First-principles data

Formula, Space group, Theory, Remark, Energy of mixing from VCoGe and VCoSi in the F-43m structure [meV/atom]
ordered VCoSi0.5Ge0.5, "P-4m2, No. 115", B3PW91, doubtful: it includes the strain energy of another functional's geometry, 1.303
ordered VCoSi0.75Ge0.25, "P-43m, No. 215", r2SCAN, -, 0.651